Compound, Space group, Case, Theory, Conductivity effective mass of holes from the HSE06 band structure [m0]
SiAs4S8, I-4, carriers: holes, "a thermal average over PBEsol's bands (fitted to HSE06's, with spin-orbit coupling)", 2.595
Cs4Rb4Au7Br, "P-43m, No. 215", carriers: holes, a thermal average over PBEsol's bands (fitted to HSE06's), 0.268
LiAl3SnSb2, "Imm2, No. 44", carriers: holes, "a thermal average over PBEsol's bands (fitted to HSE06's, with spin-orbit coupling)", 0.340
TmZr2Pt2AgSn3, "P3m1, No. 156", carriers: holes, a thermal average over PBEsol's bands (fitted to HSE06's), 0.594
HgCdBe2Te4, "I-42m, No. 121", carriers: holes, "a thermal average over PBEsol's bands (fitted to HSE06's, with spin-orbit coupling)", 0.286
BeTe, F-43m, carriers: both, "a thermal average over PBEsol's bands (fitted to HSE06's, with spin-orbit coupling)", 0.391
W4Te2Se3S3, "R3m, No. 160", carriers: holes, "a thermal average over PBEsol's bands (fitted to HSE06's, with spin-orbit coupling)", 0.861
Be4Te3S, "I-42m, No. 121", carriers: holes, "a thermal average over PBEsol's bands (fitted to HSE06's, with spin-orbit coupling)", 0.545
Cs3InBi2, "Ibam, No. 72", -, "a thermal average over PBEsol's bands (fitted to HSE06's, with spin-orbit coupling)", 1.246
WMoS4, P-6m2, carriers: holes, a thermal average over PBEsol's bands (fitted to HSE06's), 0.620
Th3P4-type Th3As4, -, carriers: holes, "a thermal average over PBEsol's bands (fitted to HSE06's, with spin-orbit coupling)", 0.483